At the RPBE level, the Σ49 (853)[-111] symmetric tilt grain boundary in bcc Ta (remark: not checked against measurements) shows an ideal work of separation of 3.93 J m⁻².